DFT results

TASK run on interstitial H near the interface of Al2O3 on As-terminated GaAs(001), 7.3 Å into the GaAs from interface 2, the lower As-terminated (001) face of GaAs against Al2O3, bonded to 1 As + 1 Ga at charge +1, bonded to 1 Ga at charge -1 (remark: one site in one model; shallow levels aren't counted; its depth differs with its charge) finished: most stable defect charge state with the Fermi energy at the valence-band maximum of GaAs = 1 e, lowest-energy charge state with the Fermi level at the GaAs CBM = -1 e